First-principles data

With MACE-MPA-0 (machine-learned potential), we obtain for tetragonal Sc4MgAg [No. 123] an elastic tensor component C44 of 47.49 GPa, a ν (Hill average) of 0.284, a longitudinal sound velocity vl (polycrystalline) of 4.706 km/s, a speed of sound (shear waves, polycrystal) of 2.584 km/s and a θD from the mean sound velocity of 301.3 K.
With rMS-RPBEl, we obtain for tetragonal LaScPt2Zn [No. 119] an average volume per atom of 21 Å³ per atom.
With GGA-PBEsol, we obtain for tetragonal Ti3MoNi2 [No. 123] a lowest zone-center optical phonon frequency (negative if imaginary) of 86.77 1/cm.
With HSE, we obtain for alpha-cristobalite silica [No. 92] (+1% biaxial strain in the (001) plane, other dimensions held) a calculated band gap of 7.4 eV. Experimentally, unstrained SiO2 (amorphous, fused silica) has a band gap of 9.0 eV (298 K).